We ran SevenNet-l3i5 (machine-learned potential) on Ni substituting for Pt in Ir3Pt (P4/mmm) (1 in 8) and found that its substitution energy is -0.08 eV.

When the (100) surface of Ag3In (I4/mmm) (4.2 Å film) is calculated with r2SCAN meta-GGA, the surface energy is 0.86 J/m².

We ran mBEEF on manganese aluminum (No. 221) and found that its density of states within about 0.2 eV of the Fermi level is 0.513 states/eV per atom, its mean Fermi velocity is 5.127 10⁵ m/s, its spin polarisation near the Fermi level is -46.91 % and its largest spin moment on one atom is 3.407 μB. In experiments on MnAl (τ, P4/mmm), the ordered moment is 1.94 μB (for Mn).

We ran TM on a S dopant on a Te site (S_Te) (site 1 of 3) in a sheet of WMoSeTe₃ (1 in 18) and found that its calculated widest gap near the Fermi level is 1.136 eV and its calculated gap between filled and empty levels is 1.136 eV.